Within r2SCAN with half a core hole, an O atom (neighbours In at 2.07 Å (which has 5 O), In at 2.09 Å (6 O), In at 2.12 Å (6 O)) in In-Ga-Zn oxide (amorphous, 2:2:1 metal atomic ratio) (quenched sample no. 2, free of defects, convolved with a 1 eV broadening function, energies calibrated on the observed peak of ZnO) (remark: such values missed their lab check; a learned potential made the glass) is found to have an onset of the O K-edge absorption (where the cross-section reaches 0.25 Mb) of 530.97 eV, a centroid of the O K-edge absorption (over 528 to 548 eV) of 538.39 eV, a peak energy of the O K-edge absorption (1st of 3 peaks) of 533.2 eV, a peak energy of the O K-edge absorption (2nd of 3 peaks) of 539.8 eV and a peak energy of the O K-edge absorption (3rd of 3 peaks) of 546.1 eV.
Within r2SCAN+rVV10, a lone tungsten (W) atom on free-standing pristine monolayer 1H-WSe₂, lattice stretched 6% in both in-plane directions (remark: not checked against measurements) is found to have a barrier to pass through the sheet from its deepest site of 3.09 eV.
Within HSE06 on r2SCAN+rVV10 geometries, t-HfO₂ (space group P42/nmc) with uncompensated vacancies on 1.56% of the O sublattice (Hf₃₂O₆₃ supercell, zero stress) (remark: the same calculation in r2SCAN+rVV10 missed its lab check) is found to have an energy relative to the polar Pca21 phase of 73.5 meV per formula unit.
Within ωB97M-V//ωB97X-D3(BJ), the gas-phase dissociative electron attachment e⁻ + Ru(CO)3(NMe3) → Ru(CO)2(NMe3)⁻ + CO (remark: not checked against measurements) is found to have a thermochemical threshold energy at 0 K of 1.12 eV.
An In atom (bonded to 5 O; 3.78 Å from the defect) at an O vacancy (charge +2; the missing O was bonded to 2 In and 2 Zn; nearest metals In at 2.4 Å, Zn at 2.4 Å, In at 2.4 Å, Zn at 2.5 Å and Zn at 3.2 Å) in amorphous InGaZnO4 (cooled at 270 K/ps) was studied in DFT-r2SCAN (remark: such values missed their lab check, which had only other elements; a learned potential made the glass), where its quadrupole coupling C_Q of ¹¹⁵In equals 335 MHz and its field-gradient asymmetry η equals 0.53.
Within DFT (LDA), ZrO₂:Te (Pca2₁, Te on 12.5% of cation sites) (zero stress, single Zr₂₈Te₄O₆₄ SQS cell, homogeneous polarization switching with polar and spacer layers interchanged) (remark: the same calculation in r2SCAN+rVV10 missed its lab check; real films switch at far lower fields) is found to have an intrinsic coercive field from the path's steepest slope (forward) of 22.4 MV/cm and an intrinsic coercive field from the path's steepest slope (backward) of 19.1 MV/cm.
the capture of a free electron by vapor-phase GaH₃(OH₂) with dissociation to GaH₃⁻ + H₂O was studied in r2SCAN-D4//ωB97X-D3(BJ) (remark: not checked against measurements), where its thermochemical threshold energy at 0 K equals 0.06 eV.
The reaction Zr* + 4 F* + CO(g) → Zr vacancy + ZrF4(CO)(g) at a top Zr atom (originally bonded to 6 F) on β-ZrF₄(100) surface (1.54 nm² surface cell) was studied in HSE06-D3(BJ)//r2SCAN+rVV10 (remark: not checked against measurements), where its overall reaction energy per atom removed equals 2.80 eV.
Within B3LYP-D4/C-PCM with no outer waters, the [Sn(HPO₄)(OH)₂]²⁻ dianion in the aqueous phase (trigonal pyramidal, singlet, ligand bound by 1 phosphoryl O, protonated at phosphoryl O; ligand, in any protonation state: phosphate) is found to have a highest harmonic wavenumber of 3788 cm-1.
interstitial O in a stack of amorphous Al2O3 between TaN(001) electrodes with 4.8 more O per nm² (2.0 Å from the electrode's outer plane at interface 2, 8.0×10¹³ per cm²) was studied in DFT-r2SCAN (remark: one site in one model; the defect moves or rebonds away from this site; includes a wider rearrangement of the stack; not checked against measurements), where its formation energy at the electrode's Fermi level (against O2 molecules) equals -3.23 eV.
Within LAK + Boltzmann transport with a constant mean free path, LaMgSi2 (I41/amd) (r2SCAN structure) (remark: not checked against measurements) is found to have a transverse orbital magnetoresistance Δρ/ρ (averaged over three axes, with field times mean free path at 100 T nm) of 3.5 %, a transverse orbital magnetoresistance Δρ/ρ (averaged over three axes, with field times mean free path at 1000 T nm) of 69 %, a longitudinal orbital magnetoresistance Δρ/ρ (averaged over three axes, with field times mean free path at 100 T nm) of 1.2 % and a longitudinal orbital magnetoresistance Δρ/ρ (averaged over three axes, with field times mean free path at 1000 T nm) of 15 %.
The reaction O-H* + SiMe(NMe2)3 → O-SiMe(NMe2)2* + HNMe2 (SiMe(NMe2)3 = tris(dimethylamino)(methyl)silane) on amorphous SiO2 with 4.1 OH per nm² (1.45 nm² cell) was studied in ωB97M-V//r2SCAN+rVV10 (remark: not checked against measurements; one patch of a glass that a learned potential made; the slab has a lower form), where its reaction energy (from the separated reactants to the adsorbed products) equals -1.66 eV, its reaction energy (from the separated reactants to the separated products) equals -1.34 eV and its desorption energy of the gaseous product equals 0.32 eV.